Computed values

75.8SiO2-14.3TiO2-6B2O3-3.8Al2O3 glass (mol%) / r²SCAN+rVV10 (remark: a learned potential made the glass; this method failed its lab check; its conductivities tend to be low) / Allen-Feldman thermal conductivity (600 K): 1.04 W/(m K)
amorphous Nb11Te89 oxide / r²SCAN+rVV10 (remark: a learned potential made the glass; this method failed its lab check; its conductivities tend to be low) / Allen-Feldman thermal conductivity (100 K): 0.304 W/(m K) / Allen-Feldman thermal conductivity (150 K): 0.391 W/(m K) / Allen-Feldman thermal conductivity (200 K): 0.453 W/(m K) / Allen-Feldman thermal conductivity (250 K): 0.497 W/(m K) / Allen-Feldman thermal conductivity (400 K): 0.571 W/(m K) / Allen-Feldman thermal conductivity (500 K): 0.595 W/(m K)
Si0.95Ba0.05O1.442N0.338 glass / r²SCAN+rVV10 (remark: a learned potential made the glass; this method failed its lab check; its conductivities tend to be low) / Allen-Feldman thermal conductivity (100 K): 0.388 W/(m K) / Allen-Feldman thermal conductivity (150 K): 0.563 W/(m K) / Allen-Feldman thermal conductivity (200 K): 0.688 W/(m K) / Allen-Feldman thermal conductivity (250 K): 0.781 W/(m K) / Allen-Feldman thermal conductivity (400 K): 0.948 W/(m K) / Allen-Feldman thermal conductivity (500 K): 1.01 W/(m K)
88.1TiO2-8.3PbO-3.6Nb2O5 glass (mol%) / r²SCAN+rVV10 (remark: a learned potential made the glass; this method failed its lab check; its conductivities tend to be low) / Allen-Feldman thermal conductivity (100 K): 0.479 W/(m K) / Allen-Feldman thermal conductivity (150 K): 0.709 W/(m K) / Allen-Feldman thermal conductivity (200 K): 0.876 W/(m K) / Allen-Feldman thermal conductivity (250 K): 0.995 W/(m K) / Allen-Feldman thermal conductivity (400 K): 1.19 W/(m K) / Allen-Feldman thermal conductivity (500 K): 1.25 W/(m K)